First-principles data

r2SCAN meta-GGA run on MoIr in P4/mmm finished: mean Bader charge (Mo) = 0.87 e, mean Bader charge (Ir) = -0.87 e